Relaxed structures from a DFT study of Mn on Ge's site at the Lomer edge dislocation in Ge (Fd-3m)

They can include metastable forms and reference structures, such as a clean host or a free molecule. Learned potentials proposed many of the starting structures, and made any amorphous part.

The defect in the dipole's cell (Ge559Mn, charge -2, net moment 5 μB), relaxed in r2SCAN:
560
Lattice="19.962 -20.1924 -2.0262 19.9653 20.1924 1.9898 0 0 16.0607" pbc="T T T"
Ge 20.043 -18.035 -0.016
Ge 18.16 -16.554 -0.016
Ge 22.147 -16.589 -0.019
Ge 20.488 -12.272 -0.016
Ge 24.502 -12.265 -0.022
Ge 16.584 -12.214 -0.012
Ge 12.658 -12.089 -0.01
Ge 10.643 -10.766 -0.008
Ge 14.66 -10.765 -0.011
Ge 18.556 -10.794 -0.013
Ge 22.496 -10.818 -0.02
Ge 26.569 -10.836 -0.021
Ge 8.649 -6.773 -0.006
Ge 12.644 -6.771 -0.01
Ge 16.521 -6.606 -0.012
Ge 20.401 -6.486 -0.017
Ge 24.438 -6.447 -0.027
Ge 28.569 -6.268 -0.011
Ge 32.675 -6.324 -0.043
Ge 10.645 -5.474 -0.007
Ge 6.786 -5.264 -0.006
Ge 14.507 -5.264 -0.01
Ge 18.357 -5.054 -0.014
Ge 22.341 -5.028 -0.012
Ge 34.829 -4.96 -0.029
Ge 26.386 -4.926 0.025
Ge 30.666 -4.772 0.015
Ge 9.399 -1.308 -0.007
Ge 11.891 -1.308 -0.008
Ge 5.636 -0.819 -0.002
Ge 15.652 -0.818 -0.013
Ge 1.604 -0.743 0
Ge 19.685 -0.741 -0.013
Ge 23.728 -0.684 -0.006
Ge 37.49 -0.691 -0.034
Ge 33.382 -0.565 -0.018
Ge 27.74 -0.565 0.061
Ge 19.679 -19.444 1.992
Ge 22.333 -15.155 1.989
Ge 18.351 -15.136 1.992
Ge 20.388 -13.699 1.99
Ge 24.422 -13.733 1.986
Ge 16.51 -13.588 1.995
Ge 10.646 -9.429 2
Ge 14.663 -9.424 1.996
Ge 18.561 -9.397 1.994
Ge 22.504 -9.365 1.988
Ge 26.575 -9.328 1.985
Ge 30.609 -9.323 1.981
Ge 8.633 -8.104 2.002
Ge 12.657 -8.103 1.998
Ge 16.588 -7.978 1.996
Ge 20.49 -7.916 1.991
Ge 24.5 -7.907 1.986
Ge 28.587 -7.806 1.983
Ge 10.645 -4.172 2
Ge 6.873 -3.902 2.002
Ge 14.419 -3.901 1.998
Ge 18.167 -3.634 1.992
Ge 22.15 -3.582 1.99
Ge 35.005 -3.495 1.977
Ge 26.317 -3.394 1.987
Ge 30.713 -3.205 1.982
Ge 8.874 -2.597 2
Ge 12.416 -2.599 1.999
Ge 5.197 -2.218 2.005
Ge 16.094 -2.216 1.995
Ge 20.042 -2.153 1.993
Ge 24.079 -2.122 1.99
Ge 37.176 -2.116 1.973
Mn 28.422 -2.016 1.987
Ge 33.034 -2.02 1.977
Ge 8.273 1.976 2.003
Ge 13.015 1.975 1.997
Ge 4.103 2.116 2.007
Ge 17.185 2.116 1.993
Ge 21.206 2.159 1.99
Ge 25.141 2.217 1.987
Ge 36.053 2.214 1.976
Ge 28.831 2.59 1.98
Ge 32.362 2.58 1.981
Ge 10.643 3.244 2
Ge 6.3 3.5 2.004
Ge 14.986 3.498 1.997
Ge 19.102 3.603 1.993
Ge 23.082 3.646 1.99
Ge 26.827 3.896 1.984
Ge 34.365 3.89 1.98
Ge 30.599 4.166 1.982
Ge 8.62 7.837 2.002
Ge 12.67 7.833 1.998
Ge 16.754 7.921 1.995
Ge 20.763 7.925 1.99
Ge 24.667 7.98 1.986
Ge 28.597 8.1 1.984
Ge 10.646 9.345 2.001
Ge 14.688 9.345 1.997
Ge 18.754 9.374 1.993
Ge 22.696 9.401 1.987
Ge 26.593 9.424 1.985
Ge 24.74 13.585 1.985
Ge 16.835 13.741 1.992
Ge 20.865 13.702 1.99
Ge 22.903 15.135 1.989
Ge 18.926 15.16 1.992
Ge 26.384 -4.929 3.948
Ge 30.667 -4.772 3.948
Ge 27.736 -0.566 3.913
Ge 20.044 -18.035 3.999
Ge 18.162 -16.553 3.999
Ge 22.148 -16.589 3.996
Ge 20.488 -12.271 3.999
Ge 24.502 -12.265 3.994
Ge 16.584 -12.214 4.002
Ge 12.658 -12.089 4.004
Ge 10.644 -10.766 4.007
Ge 14.661 -10.765 4.003
Ge 18.556 -10.794 4.001
Ge 22.496 -10.818 3.995
Ge 26.569 -10.836 3.99
Ge 8.649 -6.773 4.009
Ge 12.644 -6.771 4.006
Ge 16.521 -6.605 4.003
Ge 20.4 -6.486 3.998
Ge 24.436 -6.449 4.002
Ge 28.569 -6.268 3.978
Ge 32.675 -6.323 4.003
Ge 10.645 -5.474 4.007
Ge 6.786 -5.264 4.009
Ge 14.508 -5.264 4.005
Ge 18.357 -5.054 3.999
Ge 22.341 -5.028 3.992
Ge 34.829 -4.96 3.983
Ge 9.399 -1.308 4.008
Ge 11.891 -1.308 4.007
Ge 5.636 -0.819 4.013
Ge 15.652 -0.818 4.002
Ge 1.604 -0.743 4.015
Ge 19.685 -0.741 3.999
Ge 23.728 -0.684 3.987
Ge 37.49 -0.691 3.98
Ge 33.382 -0.566 3.973
Ge 7.864 0.559 4.011
Ge 13.424 0.559 4.004
Ge 3.76 0.697 4.015
Ge 17.528 0.698 4.001
Ge 21.573 0.749 3.998
Ge 25.596 0.847 4.019
Ge 35.604 0.816 3.982
Ge 29.31 1.287 3.999
Ge 31.814 1.285 3.982
Ge 10.644 4.782 4.008
Ge 6.435 4.964 4.011
Ge 14.854 4.962 4.004
Ge 18.919 5.037 4
Ge 22.893 5.064 3.996
Ge 26.744 5.262 3.989
Ge 34.464 5.257 3.985
Ge 30.609 5.472 3.987
Ge 8.592 6.316 4.009
Ge 12.696 6.314 4.006
Ge 16.829 6.455 4.004
Ge 20.858 6.499 3.999
Ge 24.735 6.61 3.994
Ge 28.609 6.768 3.991
Ge 32.604 6.772 3.987
Ge 14.687 10.848 4.005
Ge 18.755 10.826 4.001
Ge 22.696 10.796 3.995
Ge 26.594 10.765 3.993
Ge 24.67 12.213 3.994
Ge 16.756 12.276 4.002
Ge 20.767 12.275 3.998
Ge 12.682 12.368 4.007
Ge 19.123 16.595 4
Ge 23.092 16.554 3.997
Ge 21.218 18.039 3.997
Ge 19.678 -19.444 6.006
Ge 22.333 -15.154 6.004
Ge 18.351 -15.135 6.007
Ge 20.389 -13.699 6.005
Ge 24.423 -13.733 6.001
Ge 16.511 -13.587 6.009
Ge 10.646 -9.428 6.015
Ge 14.664 -9.423 6.011
Ge 18.56 -9.398 6.009
Ge 22.498 -9.372 6.008
Ge 26.575 -9.329 5.997
Ge 30.607 -9.324 5.995
Ge 8.633 -8.104 6.017
Ge 12.658 -8.103 6.013
Ge 16.588 -7.977 6.01
Ge 20.489 -7.918 6.005
Ge 24.495 -7.919 6.002
Ge 28.586 -7.801 5.981
Ge 10.645 -4.172 6.015
Ge 6.871 -3.902 6.017
Ge 14.422 -3.901 6.013
Ge 18.176 -3.636 6.007
Ge 22.162 -3.593 6
Ge 26.285 -3.49 5.981
Ge 34.944 -3.491 5.989
Ge 30.589 -3.236 5.968
Ge 8.873 -2.597 6.015
Ge 12.418 -2.598 6.014
Ge 5.191 -2.218 6.02
Ge 16.1 -2.216 6.009
Ge 20.053 -2.151 6.006
Ge 24.08 -2.105 5.994
Ge 37.143 -2.111 5.988
Ge 32.964 -1.973 5.986
Ge 28.217 -1.911 5.963
Ge 8.273 1.976 6.019
Ge 13.015 1.975 6.012
Ge 4.104 2.116 6.023
Ge 17.184 2.116 6.008
Ge 21.205 2.16 6.004
Ge 25.128 2.237 6.008
Ge 36.056 2.215 5.988
Ge 28.835 2.612 5.992
Ge 32.369 2.582 5.982
Ge 10.643 3.245 6.016
Ge 6.301 3.5 6.019
Ge 14.986 3.499 6.013
Ge 19.101 3.604 6.009
Ge 23.072 3.66 6.014
Ge 26.826 3.905 6.001
Ge 34.37 3.894 5.991
Ge 30.61 4.177 5.997
Ge 8.62 7.837 6.017
Ge 12.67 7.833 6.014
Ge 16.754 7.921 6.012
Ge 20.763 7.926 6.006
Ge 24.667 7.982 6.001
Ge 28.597 8.101 5.998
Ge 10.646 9.345 6.014
Ge 14.688 9.346 6.013
Ge 18.755 9.374 6.009
Ge 22.695 9.402 6.003
Ge 26.593 9.425 6.001
Ge 24.74 13.585 6.001
Ge 16.835 13.741 6.013
Ge 20.865 13.703 6.007
Ge 22.904 15.136 6.003
Ge 18.926 15.16 6.007
Ge 20.043 -18.035 8.014
Ge 18.162 -16.553 8.014
Ge 22.148 -16.589 8.011
Ge 20.485 -12.275 8.016
Ge 24.502 -12.264 8.009
Ge 16.583 -12.216 8.018
Ge 12.662 -12.084 8.021
Ge 10.645 -10.764 8.023
Ge 14.664 -10.762 8.019
Ge 18.556 -10.795 8.017
Ge 22.493 -10.823 8.013
Ge 26.57 -10.836 8.005
Ge 8.648 -6.772 8.025
Ge 12.644 -6.771 8.021
Ge 16.521 -6.606 8.019
Ge 20.399 -6.489 8.013
Ge 24.433 -6.447 8.007
Ge 28.557 -6.297 8.001
Ge 32.653 -6.305 7.999
Ge 10.645 -5.474 8.023
Ge 6.784 -5.264 8.025
Ge 14.508 -5.264 8.02
Ge 18.358 -5.055 8.015
Ge 22.338 -5.028 8.009
Ge 34.812 -4.954 7.997
Ge 26.399 -4.941 7.997
Ge 30.605 -4.761 7.988
Ge 9.399 -1.308 8.023
Ge 11.892 -1.309 8.022
Ge 5.634 -0.82 8.028
Ge 15.655 -0.819 8.017
Ge 1.601 -0.744 8.03
Ge 19.69 -0.743 8.014
Ge 23.73 -0.694 8.006
Ge 37.486 -0.692 7.995
Ge 27.821 -0.56 8.006
Ge 33.377 -0.558 7.994
Ge 7.863 0.558 8.026
Ge 13.426 0.558 8.019
Ge 3.758 0.696 8.03
Ge 17.531 0.698 8.015
Ge 21.575 0.751 8.011
Ge 25.597 0.833 8.009
Ge 35.606 0.821 7.997
Ge 29.347 1.316 8.001
Ge 31.842 1.31 8.001
Ge 10.644 4.782 8.023
Ge 6.435 4.963 8.027
Ge 14.854 4.962 8.02
Ge 18.919 5.038 8.016
Ge 22.889 5.071 8.018
Ge 26.745 5.268 8.006
Ge 34.466 5.259 7.999
Ge 30.614 5.477 8.005
Ge 8.592 6.316 8.024
Ge 12.696 6.314 8.022
Ge 16.829 6.455 8.02
Ge 20.855 6.504 8.018
Ge 24.734 6.614 8.01
Ge 28.612 6.771 8.007
Ge 32.609 6.776 8.004
Ge 14.691 10.841 8.027
Ge 18.755 10.826 8.018
Ge 22.696 10.797 8.011
Ge 26.595 10.766 8.008
Ge 24.67 12.214 8.009
Ge 16.756 12.274 8.019
Ge 20.767 12.275 8.013
Ge 12.686 12.356 8.026
Ge 19.099 16.596 8.014
Ge 23.083 16.554 8.012
Ge 21.205 18.039 8.012
Ge 19.677 -19.444 10.022
Ge 22.333 -15.154 10.02
Ge 18.349 -15.138 10.024
Ge 20.385 -13.703 10.021
Ge 24.423 -13.732 10.016
Ge 16.511 -13.588 10.027
Ge 10.646 -9.428 10.031
Ge 14.664 -9.423 10.028
Ge 18.56 -9.399 10.025
Ge 22.501 -9.367 10.019
Ge 26.572 -9.333 10.015
Ge 30.605 -9.327 10.012
Ge 8.632 -8.104 10.032
Ge 12.657 -8.103 10.029
Ge 16.588 -7.977 10.027
Ge 20.488 -7.918 10.022
Ge 24.5 -7.911 10.017
Ge 28.582 -7.812 10.013
Ge 10.645 -4.172 10.03
Ge 6.87 -3.901 10.032
Ge 14.423 -3.901 10.028
Ge 18.177 -3.637 10.023
Ge 22.162 -3.596 10.02
Ge 26.276 -3.492 10.016
Ge 34.941 -3.493 10.008
Ge 30.602 -3.241 10.012
Ge 8.873 -2.597 10.03
Ge 12.418 -2.599 10.03
Ge 5.191 -2.218 10.035
Ge 16.101 -2.217 10.025
Ge 20.054 -2.151 10.023
Ge 24.076 -2.104 10.02
Ge 37.141 -2.11 10.004
Ge 28.239 -1.954 10.016
Ge 32.968 -1.967 10.008
Ge 8.273 1.975 10.034
Ge 13.016 1.974 10.027
Ge 4.103 2.115 10.038
Ge 17.187 2.116 10.023
Ge 21.209 2.157 10.021
Ge 25.149 2.222 10.019
Ge 36.055 2.216 10.006
Ge 28.833 2.604 10.011
Ge 32.374 2.593 10.011
Ge 10.644 3.244 10.03
Ge 6.301 3.5 10.034
Ge 14.987 3.498 10.027
Ge 19.104 3.602 10.023
Ge 23.081 3.649 10.02
Ge 26.829 3.907 10.014
Ge 34.376 3.901 10.01
Ge 30.608 4.175 10.012
Ge 8.619 7.835 10.033
Ge 12.669 7.833 10.03
Ge 16.755 7.919 10.029
Ge 20.76 7.931 10.022
Ge 24.667 7.985 10.017
Ge 28.599 8.103 10.014
Ge 10.643 9.345 10.029
Ge 14.689 9.341 10.032
Ge 18.752 9.376 10.025
Ge 22.695 9.403 10.018
Ge 26.594 9.426 10.016
Ge 24.737 13.586 10.016
Ge 16.824 13.744 10.025
Ge 20.859 13.704 10.021
Ge 22.899 15.136 10.019
Ge 18.917 15.161 10.022
Ge 20.044 -18.035 12.03
Ge 18.161 -16.554 12.031
Ge 22.148 -16.589 12.026
Ge 20.486 -12.275 12.028
Ge 24.501 -12.265 12.024
Ge 16.583 -12.215 12.035
Ge 12.658 -12.089 12.037
Ge 10.643 -10.766 12.038
Ge 14.66 -10.765 12.035
Ge 18.556 -10.795 12.032
Ge 22.493 -10.822 12.024
Ge 26.569 -10.836 12.025
Ge 8.648 -6.772 12.04
Ge 12.644 -6.771 12.036
Ge 16.522 -6.606 12.034
Ge 20.399 -6.489 12.029
Ge 24.433 -6.446 12.028
Ge 28.557 -6.297 12.026
Ge 32.653 -6.305 12.022
Ge 10.645 -5.474 12.038
Ge 6.784 -5.264 12.04
Ge 14.508 -5.264 12.036
Ge 18.358 -5.055 12.032
Ge 22.338 -5.028 12.031
Ge 34.812 -4.953 12.018
Ge 26.399 -4.941 12.035
Ge 30.605 -4.76 12.035
Ge 9.399 -1.308 12.038
Ge 11.892 -1.309 12.037
Ge 5.634 -0.82 12.043
Ge 15.655 -0.819 12.033
Ge 1.601 -0.744 12.045
Ge 19.69 -0.743 12.032
Ge 23.73 -0.694 12.034
Ge 37.486 -0.692 12.012
Ge 27.822 -0.56 12.027
Ge 33.377 -0.558 12.021
Ge 7.863 0.558 12.041
Ge 13.425 0.558 12.035
Ge 3.758 0.696 12.045
Ge 17.531 0.698 12.031
Ge 21.574 0.751 12.03
Ge 25.598 0.833 12.029
Ge 35.606 0.821 12.014
Ge 29.347 1.317 12.022
Ge 31.842 1.311 12.021
Ge 10.644 4.78 12.038
Ge 6.434 4.963 12.042
Ge 14.854 4.961 12.034
Ge 18.921 5.035 12.031
Ge 22.889 5.07 12.023
Ge 26.745 5.268 12.022
Ge 34.466 5.259 12.021
Ge 30.614 5.477 12.019
Ge 8.592 6.314 12.039
Ge 12.695 6.312 12.036
Ge 16.832 6.45 12.033
Ge 20.856 6.502 12.026
Ge 24.735 6.613 12.022
Ge 28.612 6.771 12.022
Ge 32.608 6.776 12.016
Ge 18.751 10.828 12.032
Ge 22.694 10.798 12.026
Ge 26.594 10.767 12.024
Ge 14.681 10.851 12.035
Ge 24.669 12.214 12.024
Ge 16.75 12.277 12.033
Ge 20.764 12.276 12.028
Ge 12.669 12.374 12.036
Ge 19.096 16.595 12.03
Ge 23.081 16.554 12.027
Ge 21.203 18.039 12.027
Ge 19.679 -19.444 14.037
Ge 22.332 -15.155 14.035
Ge 18.35 -15.136 14.039
Ge 20.388 -13.7 14.036
Ge 24.422 -13.733 14.032
Ge 16.51 -13.588 14.042
Ge 10.646 -9.429 14.045
Ge 14.663 -9.424 14.042
Ge 18.56 -9.398 14.04
Ge 22.499 -9.371 14.03
Ge 26.575 -9.329 14.033
Ge 30.607 -9.324 14.028
Ge 8.632 -8.104 14.047
Ge 12.657 -8.103 14.044
Ge 16.587 -7.978 14.041
Ge 20.489 -7.917 14.038
Ge 24.496 -7.918 14.033
Ge 28.586 -7.801 14.045
Ge 10.645 -4.172 14.046
Ge 6.871 -3.902 14.047
Ge 14.422 -3.901 14.043
Ge 18.176 -3.636 14.039
Ge 22.163 -3.593 14.04
Ge 34.943 -3.491 14.027
Ge 8.873 -2.597 14.046
Ge 12.418 -2.598 14.045
Ge 16.1 -2.216 14.041
Ge 20.053 -2.151 14.041
Ge 24.08 -2.105 14.047
Ge 37.143 -2.11 14.02
Ge 32.964 -1.973 14.03
Ge 8.273 1.975 14.049
Ge 13.014 1.974 14.042
Ge 17.184 2.116 14.039
Ge 21.205 2.159 14.038
Ge 25.129 2.236 14.029
Ge 36.055 2.215 14.025
Ge 28.836 2.614 14.031
Ge 32.37 2.583 14.04
Ge 10.643 3.244 14.046
Ge 6.301 3.5 14.049
Ge 14.986 3.498 14.042
Ge 19.102 3.602 14.039
Ge 23.072 3.659 14.027
Ge 26.825 3.905 14.027
Ge 34.37 3.894 14.028
Ge 30.611 4.177 14.026
Ge 8.619 7.835 14.047
Ge 12.669 7.833 14.044
Ge 16.756 7.918 14.038
Ge 20.764 7.925 14.035
Ge 24.667 7.981 14.032
Ge 28.597 8.101 14.03
Ge 10.643 9.344 14.047
Ge 14.689 9.341 14.039
Ge 18.755 9.373 14.038
Ge 22.695 9.401 14.032
Ge 26.593 9.425 14.031
Ge 24.737 13.585 14.031
Ge 16.824 13.744 14.041
Ge 20.859 13.703 14.037
Ge 22.899 15.136 14.034
Ge 18.917 15.161 14.038
Ge 26.285 -3.488 14.051
Ge 30.589 -3.236 14.056
Ge 5.191 -2.218 14.051
Ge 28.218 -1.91 14.07
Ge 4.104 2.115 14.053
Ge 13.424 0.559 16.05
Ge 17.528 0.698 16.046
Ge 21.573 0.749 16.044
Ge 25.596 0.846 16.018
Ge 35.603 0.816 16.03
Ge 29.311 1.288 16.021
Ge 31.816 1.286 16.04
Ge 14.854 4.961 16.05
Ge 18.919 5.037 16.046
Ge 22.893 5.064 16.043
Ge 26.743 5.262 16.039
Ge 34.464 5.258 16.035
Ge 30.609 5.472 16.037
Ge 16.829 6.455 16.048
Ge 20.858 6.498 16.044
Ge 24.734 6.61 16.039
Ge 28.609 6.768 16.037
Ge 32.604 6.772 16.034
Ge 14.691 10.841 16.043
Ge 18.756 10.825 16.045
Ge 22.696 10.795 16.04
Ge 26.594 10.765 16.038
Ge 24.67 12.213 16.039
Ge 16.757 12.273 16.046
Ge 20.768 12.273 16.042
Ge 12.686 12.356 16.047
Ge 19.099 16.596 16.046
Ge 23.083 16.554 16.043
Ge 21.205 18.039 16.043
Ge 7.864 0.558 16.056
Ge 3.76 0.697 16.06
Ge 10.644 4.781 16.053
Ge 6.435 4.963 16.057
Ge 8.592 6.316 16.055
Ge 12.696 6.313 16.052
